N diffusion along the Σ5 (210)[001] symmetric tilt grain boundary in bcc Mo; RPBE (remark: the same calculation in r2SCAN missed its lab check); E(substitutional N) − E(most stable N state there) 0.23 eV; energy of the N interstitial relative to the lowest-energy N configuration there 0.00 eV
Ge(100)-(2×1):H with H–Ge–Ge–H dimers, surface Ge atom (bonded to H and 2 Ge, and to Cl of the adsorbate; level with the adsorbate-free surface's top heavy atom; one of 2 alike) beside reacted Cl2 (split into 2 × Cl (on Ge)), adsorbate coverage of 0.78 per nm²; r2SCAN ΔSCF on r2SCAN+rVV10 geometries (remark: a 3p hole stands in for the 3d one; other products may be lower); Ge 3d5/2 binding energy (referenced to the vacuum level of the adsorbate-free surface, calibrated to one measured line) 34.40 eV; EB(Ge 3d5/2) − EB(substrate Ge 3d5/2) 0.74 eV; Ge 3d5/2 XPS shift due to initial-state effects, measured from the substrate's own peak 0.32 eV; core-hole screening contribution to the Ge 3d5/2 BE shift relative to the substrate signal 0.42 eV
Si(111):H (1 H per top Si), etch step (*Si)2SiI2 + HI(g) → (*Si)SiI3 + *SiH (HI breaking the Si-Si back bond; once the site has reacted with 1 HI), simulation box with 1.15 nm² in-plane area; HSE06-D3(BJ)//r2SCAN+rVV10 (remark: not checked against measurements; other bonds change too); relative energy of the product (separated reactants = 0) 1.34 eV
fivefold site on the (100) surface of ScF3, ligand transfer F* + SiCl4 → Cl* + SiFCl3, which hands Cl to a top Sc atom (originally bonded to 5 F), periodic surface cell, 1.62 nm² in area; rev-vdW-DF2//r2SCAN+rVV10 (remark: not checked against measurements); reactant adsorption energy before reaction (negative means binding) -0.51 eV; ΔE (separated reactants → separated products) -0.35 eV; reaction energy from the separated reactants to the adsorbed products, before desorption -0.56 eV; product desorption energy 0.21 eV
the reaction Mo(CO)2* → Mo(CO)* + CO* on Si-terminated Mo5Si3(110); harmonic transition-state theory on rev-vdW-DF2 (remark: this method missed its lab check on barriers; only an estimate, as no saddle converged); log10(kf/s⁻¹) at 200 °C 5.3; log10(kf/s⁻¹) at 300 °C 6.6; log10(kf/s⁻¹) at 400 °C 7.4; log10 of the backward rate constant in site⁻¹ s⁻¹ at 300 °C and unit coverages 6.7
gas-phase ligand exchange Rh(EtCp)(chd) + Al(CH3)3 → Rh(CH3)(chd) + Al(EtCp)(CH3)2, chd: 1,3-cyclohexadiene; transition-state theory with Eckart tunneling on ωB97M-V//ωB97X-D3(BJ) (remark: not checked against measurements; in ωB97M-V at 300 °C it's limited by the products' separation, so only an upper bound); log₁₀[k∞(100 °C)/(cm³ molec⁻¹ s⁻¹)] -34.2; log₁₀[k∞(200 °C)/(cm³ molec⁻¹ s⁻¹)] -28.6; log₁₀[k∞(300 °C)/(cm³ molec⁻¹ s⁻¹)] -24.9; log₁₀[k∞(400 °C)/(cm³ molec⁻¹ s⁻¹)] -22.3
an As vacancy near the interface of Al2O3 on In0.5Ga0.5As(110), 9.1 Å into the In0.5Ga0.5As from interface 2, the lower (110) face of In0.5Ga0.5As against Al2O3, at a site bonded to 2 Ga + 2 In; HISS (remark: one site in one model; a metastable level in HSE06; the same calculation in HSE06 missed its lab check); trap energy ET − EV for the +3/+2 transition, with respect to the In0.5Ga0.5As valence band 0.18 eV
4H-SiC, Mo incorporated on the Si sublattice (MoSi), 4H polytype, charge -1, spin 3/2, on the quasi-cubic site of Si, about Cs symmetry, nucleus: Si with 4 C at 1.85 to 1.92 Å, 3.12 Å from the atom with the most spin; r2SCAN on HSE06 geometries (remark: the isotropic part lacks core polarization); ²⁹Si a_iso -17.2 MHz; A_dip(²⁹Si) (A∥ = A_iso + 2A_dip) -0.73 MHz
amorphous SiOCN with 11% H (modelled as Si40O40N18C10H14), reaction Si-C + H2S → Si-SH + H-C of one molecule with one Si-C bond, at one 1.98 Å bond picked for a low transition state and for a low product, with the attacked Si bonded to 2 O, 1 N and 1 C, and the leaving C to 2 H and 2 Si at angles of 97°, 109° and 140° to the bond, before the molecule comes; r2SCAN+rVV10 (remark: the glass is a bond-switching model); Bader effective charge of the Si being attacked 3.04 e; Bader charge of the leaving carbon -1.33 e
a-Ga-Zn-O (cation ratio Ga:Zn = 1:1), O atom (bonded to 2 Ga and 2 Zn at 1.86 to 2.48 Å), undefected host, quenched structure no. 5; LAK on r2SCAN geometries (remark: such values missed their lab check; a learned potential made the glass; the sign means little, as η is near 1); ¹⁷O quadrupolar coupling constant C_Q 3.42 MHz
θ-Al2O3 (C2/m), Hf on Al's site next to Hf on Al's site, in its lowest form at each charge; r2SCAN meta-GGA (remark: the supercell may bias an open shell's anisotropy; not checked against measurements); lowest eigenvalue of the elastic dipole tensor in charge state +1, with the Fermi level at the VBM (positive for lattice expansion) 25.6 eV; elastic dipole tensor, middle principal component, q = +1, EF at VBM, positive if the defect expands the lattice 27.3 eV; maximum eigenvalue of the elastic dipole tensor Pij for q = +1 and EF = E_VBM (positive = expansive) 32.3 eV
indium gallium zinc oxide InGaZnO4 (P2/m, #10), Rh incorporated on the Ga sublattice (RhGa), Ga and Zn ordered in rows, charge 0, spin 1, about Cs symmetry, nucleus: O with 2 Zn at 1.96 to 1.97 Å, 1 Rh at 2.02 Å and 1 Ga at 2.08 Å, 2.02 Å from the atom with the most spin; r2SCAN on HSE06 geometries (remark: in a test radical the isotropic part was over 25% off the all-electron value); a_iso(¹⁷O) -35.6 MHz; anisotropic part b of the ¹⁷O hyperfine interaction (A∥ = a_iso + 2b) 8.20 MHz
α-cristobalite SiO2(101) surface with 4.9 single silanol groups per nm², band of the antisymmetric Si-Cl stretch of Cl bonded to Si (3 modes per cell) at the reacting site after the step O-SiMe3* + Si2Cl6 → O-Si(SiCl3)Cl2* + SiMe3Cl (earlier: SiMe3(NMe2) binds at O-H and loses NMe2 as HNMe2; SiCl3 = trichlorosilyl), computational cell 1.6 nm² in area; DFT (PBEsol) (remark: not checked against measurements; the product may have lower forms); infrared intensity I⊥ (per cell, field perpendicular to the surface plane) 69 km/mol
TaAl3 intermetallic (I4/mmm, #139), tI8 D0₂₂, shear loading on (001) toward [110], all other stresses relaxed; DFT (PBEsol) (remark: past the first instability in r2SCAN); true shear stress τ at γ = 21% 16.3 GPa; true shear stress τ at γ = 24.5% 16.6 GPa; true shear stress τ at γ = 28% 16.4 GPa; true shear stress τ at γ = 31.5% 16.2 GPa; true shear stress τ at γ = 35% 15.8 GPa
In0.5Ga0.5As (110) surface, no adsorbates, etch step *GaBr2 + Br2(g) → *GaBr2-Br + Br (on 1 As), where Br is shared with In (Br2 splitting its Br-Br bond; once the site has reacted with 2 Br2), periodic surface cell, 1.46 nm² in area; HSE06-D3(BJ)//r2SCAN+rVV10 (remark: not checked against measurements; a barrierless path may exist; a higher saddle may lie on the way; a lower path may exist; the alloy is an ordered stand-in; the reference surface relaxed to a lower form; the saddle covers only a later part of the step); ΔE‡ relative to the initial state 0.73 eV; energy of the TS referenced to the separated reactants -2.31 eV
zircon (ZrSiO4), Ti incorporated on the Si sublattice (TiSi); HSE06 hybrid DFT (remark: this method missed its lab check on levels); ZPL (h⁺ capture at q = -1) 5.40 eV; E_rel (h⁺ capture at q = -1) 1.14 eV; mean phonon energy ħω for hole capture at q = -1 92 meV; lower bound to the Huang-Rhys S factor for hole capture at a centre in charge state -1 12.4; classical hole capture barrier (q = -1) 3.98 eV; luminescence band maximum for radiative capture of a hole by the defect with charge -1 4.26 eV
monoclinic Ga2O3, vacancy-S pair (VGa–SO), on an Ga site with 4 O neighbours (mean 1.84 Å) and an O site with 4 Ga neighbours (mean 2.01 Å), total moment 1 μB at q = +2 and 0 μB at q = +1, metastable geometry at q = +2 and +1; r2SCAN meta-GGA (remark: it has rearranged away from the named sites; one charge is never the lowest (negative U); the same atoms are lower as another defect; this method missed its lab check); (+2/+1) level relative to the valence band maximum 0.85 eV; (+2/+1) level's depth below the conduction band minimum 2.17 eV
argutite (GeO2), Co incorporated on the Ge sublattice (CoGe), charge 0, spin 1/2, about D2h symmetry; r2SCAN on HSE06 geometries; total cobalt spin population 0.80 electrons; total germanium spin population -0.01 electrons; total oxygen spin population 0.21 electrons
fluorinated anatase TiO2(101) at 10.3 F/nm², reaction Ti* + 4 F* + H2(g) → Ti vacancy + TiHF3(g) + HF(g) at a top Ti atom (originally bonded to 4 O and 2 F), periodic surface cell, 1.16 nm² in area; HSE06-D3(BJ)//r2SCAN+rVV10 (remark: r2SCAN+rVV10 missed its lab check on which materials etch); overall reaction energy per atom removed 5.44 eV
single germanium adatom on the bare NiSi(010) surface indexed in the Pnma setting with b as the smallest lattice parameter; r2SCAN+rVV10 (remark: not checked against measurements; probably depends on the cell's size; the thin slab distorts; the surface is metastable, as it has a lower form); adatom adsorption energy E_ads (gas-phase atom as zero, negative if bound) -4.808 eV
ordered Sc0.125Al0.875N (Cm, #8), Sr incorporated on the Al sublattice (SrAl), ordered-alloy cell, site 2a, N coordination number 4, mean interatomic distance to these N atoms 1.91 Å; DD-RSH-CAM (remark: this method missed its lab check on levels); emission FWHM at 300 K for electron capture in charge state 0 0.61 eV
Si–N bond-breaking reaction between H2F3⁻ and a cluster mimicking silicon nitride (SiH(OH)2-NHSiH3) under aqueous conditions, 3 added explicit waters, c(etchant) = 1 mol/L, along the associative path; LC-ωPBE-D3(BJ)/SMD//B3LYP-D4 (remark: this method missed its lab check; ωB97M-V's Si-N barriers are far below those from measured etch rates); ΔG‡ at 25 °C (maximum rise in G from the reactants or any prior minimum) 50.4 kJ/mol; log₁₀(k_TST/s⁻¹) per bond (25 °C, [etchant] = 1 M) 4.0
Pca2_1 Hf0.5Zr0.5O2(001) ferroelectric capacitor with Si-terminated CoSi2(001) electrodes under short-circuit boundary conditions, 8 cation planes thick, ordered alloy, fluorite-type CoSi2 strained to fit the film, abrupt single-domain model, polarization counted from cubic fluorite, with 1/2 O removed and 1/2 F added for each outermost cation at its top interface, polarized toward the top interface; r2SCAN+rVV10 (remark: not checked against measurements; the electrode is strained by up to 5.1%); top-interface n-type SBH change from its stoichiometric value 0.36 eV
amorphous In-Ga-Zn oxide (In:Ga:Zn = 4:1:1), O atom (neighbours Ga at 1.83 Å (which has 4 O), In at 2.08 Å (6 O), In at 2.12 Å (5 O); 2.74 Å from the defect) at interstitial H (charge -1; as H on metal; nearest metals Zn at 1.6 Å, In at 2.4 Å, Ga at 2.9 Å, In at 3.0 Å and In at 3.0 Å); r2SCAN meta-GGA (remark: such values missed their lab check; a learned potential made the glass; usually not the lowest form at this charge); ¹⁷O quadrupolar coupling constant C_Q 5.37 MHz; asymmetry parameter of the nuclear quadrupole interaction 0.69